Simulation summary

- the gas-phase dissociative electron attachment e⁻ + SiH(NEt2)2 → SiH(NEt2)⁻ + NEt2: B2GP-PLYP-D3(BJ)//ωB97X-D3(BJ) (remark: not checked against measurements) thermochemical threshold energy at 0 K 2.19 eV
- c(4×4)β reconstruction of clean GaAs(001), reaction Ga(CH3)3(g) → Ga(CH3)2* + CH3* (dissociative adsorption) at the two atoms of one dimer (bare As and bare As), the dimer is the middle one of its block, 1.28 nm² cell: transition-state theory on RPBE//r²SCAN+rVV10 (remark: r2SCAN+rVV10 missed its lab check on barriers) log10 of the rate of crossing the barrier in s⁻¹ (from the gas at 1 Torr, per free site, 400 °C) -14.1, log10 of the rate of crossing the barrier in s⁻¹ (from the gas at 1 Torr, per free site, 550 °C) -11.4, log10 of the rate of crossing the barrier in s⁻¹ (from the gas at 1 Torr, per free site, 700 °C) -9.6
- model native oxide of Cu: Cu2O(100), bridging OH coverage 5.6 per nm², tricarbonyl(trimethylenemethane)ruthenium adsorbed on a full inhibitor layer of ethanol (bound by EtOH + OH* → C2H5O* + H2O; 5.6 per nm²), less one molecule per cell,, 1.43 nm² cell: transition-state theory on r²SCAN+rVV10 (remark: not checked against measurements; with estimated vibrations) Arrhenius activation energy of molecular desorption (250 °C) 0.53 eV, log10 of the prefactor of molecular desorption in s⁻¹ (250 °C) 17.6, log10 of the rate constant of molecular desorption in s⁻¹ (150 °C) 11.2, log10 of the rate constant of molecular desorption in s⁻¹ (250 °C) 12.5
- elementary step MoO2(HBr)(NH2)Br* → MoO2(NH2)Br* + HBr* on the Mo/N termination of β-Mo2N(001): harmonic transition-state theory on optB88-vdW//rev-vdW-DF2 (remark: the same calculation in rev-vdW-DF2 missed its lab check on barriers; the barrier may be far too high, as the path may not begin at the reactant's lowest pose; no saddle, as the path falls straight to the products) log10 of the forward rate constant in s⁻¹ (200 °C) -17.3, log10 of the forward rate constant in s⁻¹ (300 °C) -12.2, log10 of the forward rate constant in s⁻¹ (400 °C) -8.6, log10 of the backward rate constant in s⁻¹ (300 °C, per site at unit coverages) -13.7
- dissociation of adsorbed AlHI2 into AlI2* and H* on Al-terminated Al3Ti(110): r²SCAN+rVV10//rev-vdW-DF2 (remark: the same calculation in rev-vdW-DF2 missed its lab check) activation barrier from the adsorbed reactant 0.44 eV, energy of the transition state relative to the gas-phase reactant -2.05 eV
- gas-phase reaction Al(CH3CH(CH2)CH3)Cl2 → Al(CH3CH(CH2)CH3)Cl + Cl: optB88-vdW//PBE0-D3(BJ) (remark: not checked against measurements) reaction enthalpy at 298 K 473.6 kJ/mol
- second transition state in the aqueous cleavage of the Si-O bond of Si(OH)3-OH by water, 3 further explicit waters, in pure water, associative path; at this point: 2 H transfers: ωB97M-V/SMD//B3LYP-D4 Si-O Wiberg bond order (bond to the leaving group) 0.63, intrinsic atomic orbital charge on the central Si 1.87 e, intrinsic atomic orbital charge on the leaving O -0.89 e
- amorphous SiO2 with 4.1 OH/nm², reaction OH* + OctSH → C8H17S* + H2O (OctSH = 1-octanethiol), 2.90 nm² cell: HSE06-D3(BJ)//r²SCAN+rVV10 (remark: r2SCAN+rVV10 missed its lab check on barriers; one patch of a glass that a learned potential made; the slab has a lower form) activation barrier (from the adsorbed state) 1.82 eV, transition-state energy (relative to the separated reactants) 0.64 eV
- SiCl4 on Cu(111): rev-vdW-DF2 (remark: this method missed its lab check on binding energies) harmonic free energy of adsorption at 10 Pa (200 °C) 0.79 eV, harmonic free energy of adsorption at 10 Pa (300 °C) 1.02 eV, harmonic free energy of adsorption at 10 Pa (400 °C) 1.24 eV
- Si2I6(s), molecular crystal, space group Pnma, 4 formula units per primitive cell: rev-vdW-DF2 (remark: this method missed its lab check on differences between like compounds; this functional's sublimation energies depend on the pseudopotentials) static sublimation energy (no vibrations) 120.9 kJ/mol, sublimation enthalpy at 298 K 116.0 kJ/mol, energy to separate the crystal into unrelaxed molecules 121.8 kJ/mol, energy change of a free molecule on relaxing from its shape in the crystal -0.9 kJ/mol
- m-ZrO2(-111), clean before modification, with 0.8 O nm⁻² converted to 2 Br each, reaction O(surface) + 2 HBr(g) → 2 Br(surface) + H2O(g), 1.33 nm² cell: r²SCAN+rVV10 (remark: not checked against measurements) mean reaction energy (from zero up to this coverage) -2.54 eV
- monoclinic As2Se3 [P21/c], Na on As's site, on the 4e site with 3 Se neighbours at a mean 2.42 Å, in the growth that favours it most, with chemical potentials relative to the elements of -2.22 eV for Na and -0.34 eV for As: r²SCAN+rVV10 with HSE06 band edges (remark: not converged with the cell's size; not checked against measurements) formation energy with Fermi level at valence band top (charge +2) 0.14 eV, formation energy with Fermi level at valence band top (charge +1) 0.59 eV, formation energy with Fermi level at valence band top (charge 0) 1.04 eV, formation energy with Fermi level at valence band top (charge -1) 2.43 eV, formation energy with Fermi level at valence band top (charge -2) 3.44 eV, formation energy with Fermi level in mid gap 1.04 eV
- bare W(110), ordered monolayer of the alcohol C12H26O (R-OH → RO* + ½ H2, R = dodecyl), 4.04 molecules per nm², 2 per cell: r²SCAN+rVV10 on rev-vdW-DF2 geometries (remark: this kind of calculation missed its lab check; such changes were mostly too negative) change in work function on coating -2.44 eV
- Mo on Hf's site in a stack of monoclinic HfO2(010) between Mo(110) electrodes with 5.6 more O per nm², 10.5 Å from the electrode's outer plane at interface 2, in the monoclinic HfO2, at a site bonded to 7 O, 9.4×10¹³ per cm²: LAK (remark: one site in one model; not checked against measurements) formation energy at the electrode's Fermi level (against bcc Mo and hcp Hf) 5.35 eV
- EtCOOH adsorbed on bare Co(0001), coverage 1.19 per nm², intact: r²SCAN+rVV10 (remark: this method missed its lab check) adsorption energy (negative if bound) -0.96 eV
- amorphous oxide with a metal composition of In:Ga:Zn = 3:1:2, O atom (neighbours Ga at 1.94 Å (which has 6 O), Zn at 1.99 Å (5 O), In at 2.05 Å (3 O), Zn at 2.33 Å (5 O); 3.69 Å from the defect) at an O vacancy (charge +1; the missing O was bonded to 1 In, 2 Ga and 1 Zn; nearest metals In at 1.8 Å, Ga at 2.1 Å, Zn at 2.1 Å, Ga at 2.2 Å and In at 3.8 Å): LAK on r²SCAN geometries (remark: not checked against measurements; a learned potential made the glass; it may ionize in a larger cell; this form is never the stable one in HSE06) isotropic ¹⁷O hyperfine coupling -28.0 MHz, principal ¹⁷O hyperfine value (smallest in size) -20.8 MHz, principal ¹⁷O hyperfine value (middle in size) -21.0 MHz, principal ¹⁷O hyperfine value (largest in size) -42.4 MHz
- gas-phase dissociation CF3CF2CH3⁻ (much stretched) → CH3CF2CF2⁻ (as loosely held pieces) + F, parent molecule: 1,1,1,2,2-pentafluoropropane: ωB97M-V//ωB97X-D3(BJ) (remark: not checked against measurements; the ion is at best metastable) dissociation energy at 0 K 2.98 eV
- amorphous InGaZnO4 with a low mass density of 4.75 g cm⁻³, O atom (bonded to 2 In, 1 Ga and 1 Zn; 3.39 Å from the defect) at an O vacancy (charge 0; the missing O was bonded to 3 In and 1 Ga; nearest metals In at 1.6 Å, In at 2.2 Å, In at 2.5 Å, Ga at 2.6 Å and Zn at 3.4 Å): HSE06 on r²SCAN geometries (remark: such values missed their lab check; a learned potential made the glass) quadrupole coupling C_Q of ¹⁷O -3.32 MHz
- Mo [Im-3m], Zr migration by the vacancy mechanism, path: the lowest for long-range travel, on Mo's site, paired with a vacancy of Mo: PBEsol migration barrier 1.39 eV
- [WO2Cl(OH)2(H2O)]⁻ = [WO2Cl(OH)3]²⁻ + H⁺ (aqueous): PBE0-D3(BJ)/SMD//B3LYP-D4 with no outer waters and a literature proton hydration energy (remark: the same calculation in ωB97M-V/SMD missed its lab check; the method's mean absolute error on like measurements is 4.1 log units) pKa at 25 °C 12.2
- adsorbed MoOCl4 on clean NiAl(110), coverage 1.08 per nm², intact: r²SCAN+rVV10 (remark: at best metastable, as a reacted form is lower in r2SCAN+rVV10) net Bader charge on the adsorbate -2.06 e, work function change on adsorption 0.86 eV, magnitude of the adsorbate's Hirshfeld spin moment 1.45 μB
- gaseous ZrF4(AsH3), name: (arsine)tetrafluorozirconium: binary-encounter-Bethe (BEB) theory on Hartree-Fock orbitals with an ωB97M-V threshold (remark: not checked against measurements; Hartree-Fock's electronic state may differ from DFT's) peak total electron-impact ionization cross section 11.1 Å², electron energy at the peak of the ionization cross section 98 eV
- short-circuited Ru(0001)/Hf0.5Zr0.5O2(111)/Ru(0001) capacitor with a polar Pca2_1 film, 6 cation planes thick, ordered alloy, hcp Ru strained to fit the film, abrupt single-domain model, polarization counted from cubic fluorite, polarized from bottom to top, with one O vacancy just above cation plane 4 from the bottom (by its place in the cubic fluorite), on a site that is fourfold in the bulk, one per 45 Å², neutral cell, planes counted from the interface that the polarization points away from: r²SCAN+rVV10 (remark: not checked against measurements) defect-induced band shift relative to the Fermi level in cation plane 1 -0.02 eV, defect-induced band shift relative to the Fermi level in cation plane 2 -0.06 eV, defect-induced band shift relative to the Fermi level in cation plane 3 -0.12 eV, defect-induced band shift relative to the Fermi level in cation plane 4 0.10 eV, defect-induced band shift relative to the Fermi level in cation plane 5 -0.06 eV, defect-induced band shift relative to the Fermi level in cation plane 6 -0.02 eV
- reaction RuO4* → RuO3* + O* on Al-terminated RuAl(100) precovered with 2.8 CH3 per nm², 1.07 nm² cell: harmonic transition-state theory on optB88-vdW//rev-vdW-DF2 (remark: the same calculation in rev-vdW-DF2 missed its lab check on clean surfaces' barriers; the barrier may be too high, as the path starts above the reactants' lowest state; may be too fast, as any rise to the separated fragments isn't counted) log10 of the reaction probability per collision from the gas (300 °C, if the layer doesn't block it) 0.0
- gaseous AlMe2(SiCl3), name: dimethyl(trichlorosilyl)aluminium: binary-encounter-Bethe (BEB) theory on Hartree-Fock orbitals with an ωB97M-V threshold (remark: not checked against measurements) total electron-impact ionization cross section at 10 eV 0.0998 Å², total electron-impact ionization cross section at 12 eV 0.549 Å², total electron-impact ionization cross section at 15 eV 2.42 Å², total electron-impact ionization cross section at 20 eV 7.65 Å², total electron-impact ionization cross section at 30 eV 14.5 Å², total electron-impact ionization cross section at 50 eV 19.8 Å²
- cyclo[CH(SiCl3)CHCHCHCH]* -> (Cp)* + SiCl3* on Si-terminated CoSi2(111): RPBE//rev-vdW-DF2 (remark: not checked against measurements) reaction energy (each species adsorbed separately) -0.25 eV
- (-111) face of β-ZrF4, reaction Zr* + F* + HCOOH(g) → Zr(HCOO)* + HF(g) at a top Zr atom (originally bonded to 6 F), 1.80 nm² cell: RPBE//r²SCAN+rVV10 (remark: not checked against measurements) reaction energy of the ligand's uptake 0.72 eV
- Cd–I pair (neutral atoms, isolated), lowest electronic state found, classical scattering by the repulsive part of the potential, by centre-of-mass energy: scalar-relativistic LDA (remark: not checked against measurements) momentum-transfer cross section (at 100 eV) 5.48 Å², momentum-transfer cross section (at 300 eV) 3.59 Å², momentum-transfer cross section (at 1000 eV) 2.05 Å², momentum-transfer cross section (at 3000 eV) 1.11 Å²
- amorphous oxide with a metal composition of In:Ga:Zn = 1:3:2, In atom (bonded to 6 O; 3.53 Å from the defect) at interstitial H (charge +1; as a hydroxyl; nearest metals Ga at 2.5 Å, Ga at 2.6 Å, In at 2.9 Å, In at 3.3 Å and Zn at 3.5 Å): LAK on r²SCAN geometries (remark: such values missed their lab check, which had only other elements; a learned potential made the glass) quadrupole coupling C_Q of ¹¹⁵In 229 MHz
- In2O3 in the amorphous state, In atom (with a share of the trapped electrons; neighbours O at 2.05, 2.20, 2.30 and 2.50 Å; nearest metal In at 2.90 Å; 3.86 Å from the defect) at interstitial H (charge -1; as a hydroxyl; nearest metals In at 2.7 Å, In at 2.9 Å, In at 2.9 Å, In at 3.0 Å and In at 3.2 Å): r²SCAN (remark: a learned potential made the glass; the structure isn't a minimum in HSE06; it may ionize in a larger cell; metals trap two of the electrons, and in HSE06 such forms are almost never as stable as charge +1; includes a lasting rearrangement of the glass) gain of s electrons in the atom's sphere (relative to the same atom without the defect) 0.14
- amorphous Ga-Zn oxide (Ga:Zn = 5:1), Ga atom (with a share of the trapped electrons; neighbours O at 1.86, 1.95 and 1.96 Å; H at 1.90 Å; nearest metal Ga at 2.48 Å; 1.52 Å from the defect) at an O vacancy holding one H (charge -1; as H on metal; the missing O was bonded to 3 Ga; nearest metals Ga at 1.5 Å, Ga at 1.7 Å, Ga at 2.1 Å, Ga at 3.2 Å and Ga at 3.4 Å): HSE06 ΔSCF on r²SCAN geometries (remark: not checked against measurements; a learned potential made the glass; metals trap two of the electrons, and in HSE06 such forms are almost never as stable as charge +1; without the cell's charged background, about 0.2 eV higher per unit of positive charge) core-level Ga 2p binding-energy shift (relative to its element's mean in the defect-free film) -0.77 eV
- amorphous HfO2 with 6.7 OH per nm², reaction O-H* + BuCHCH2 → O-(BuCHCH2·H)* (BuCHCH2 = 1-hexene), 1.19 nm² cell: rev-vdW-DF2//r²SCAN+rVV10 (remark: not checked against measurements; includes a surface proton's move; one patch of a glass that a learned potential made) reaction energy (from the separated reactants to the adsorbed products, with the surface annealed) -0.61 eV